Calculated properties

MgAgZn3 (P21/m) | r2SCAN meta-GGA | calculated VBM–CBM gap 0.00 eV
CsThSe₂ (cesium thorium selenide) (P6₃/mmc) | r2SCAN+rVV10 | calculated VBM–CBM gap 0.00 eV
K₂MnAuBr₆ (potassium manganese gold bromide) (I4/m) | HSE06 hybrid DFT | calculated VBM–CBM gap 0.92 eV
K₂DyTmSe₄ (potassium dysprosium thulium selenide) (P2/m) | HSE06 hybrid DFT (remark: 4f levels left out) | calculated VBM–CBM gap 2.72 eV
Mg2NH (I41/amd) | HSE06 hybrid DFT | calculated VBM–CBM gap 3.72 eV
CsYPuI₆ (cesium yttrium plutonium iodide) (P312) | HSE06 hybrid DFT | calculated VBM–CBM gap 1.47 eV
La-Ag-Au compound La₆AgAu (I4/mmm) | r2SCAN meta-GGA | calculated VBM–CBM gap 0.00 eV
Bi₂Pb₅Po₂S₆ (P3̄m1) | r2SCAN+rVV10 | calculated VBM–CBM gap 0.52 eV
ZnIn₂S₄ (zinc indium sulfide) (P2/m) | HSE06 hybrid DFT | calculated VBM–CBM gap 2.57 eV; vs lab value: ZnIn2S4 (phase not stated): optical gap = 2.58 eV (powder, direct Tauc plot, solvothermal in ethylene glycol at 120 C, diffuse reflectance)
Ra₄NiRe₂O₁₂ (radium nickel rhenium oxide) (R3̄m) | HSE06 hybrid DFT | calculated VBM–CBM gap 3.39 eV
MgH₄C₄O₆ (C2/c) | HSE06 hybrid DFT | calculated VBM–CBM gap 6.04 eV
FrTiCl₃ (francium titanium chloride) (C2/m) | HSE06 hybrid DFT | calculated VBM–CBM gap 2.32 eV